hexafluoroacetylacetone (enol) adsorbed on bare RuO2(110) (coverage 0.85 per nm², intact) was studied in rev-vdW-DF2 (remark: at best metastable, as a reacted form is lower in r2SCAN+rVV10), where its shortest bond from adsorbate O to surface Ru equals 2.00 angstrom. H₂O on an otherwise clean Ru(0001) surface (coverage 0.99 × 10¹⁴ cm⁻², molecular state) was studied in RPBE, where its shortest bond from adsorbate O to surface Ru equals 2.40 angstrom.